Q: What does DFT-HSE06 give for n-type carriers in HoHO (F-43m)?
A: The absolute Seebeck coefficient S(T = 600 K) at doping level N = 1e+18 cm⁻³ is -686 μV K⁻¹, the absolute Seebeck coefficient S(T = 600 K) at doping level N = 1e+19 cm⁻³ is -488 μV K⁻¹, the absolute Seebeck coefficient S(T = 600 K) at doping level N = 1e+20 cm⁻³ is -294 μV K⁻¹ and the absolute Seebeck coefficient S(T = 600 K) at doping level N = 1e+21 cm⁻³ is -126 μV K⁻¹.